Simulation summary

At the DFT-PBE level, YSc$_{2}$AlN$_{4}$ (space group P2/m, No. 10) shows an electron effective mass of 0.22 m_0. According to DFT-PBEsol, the (100) facet of MnP-type VS (11.7 Å thick film) has a mean density of states in a window of roughly ±0.2 eV centred on E$_{F}$ of 0.864 states/eV per atom.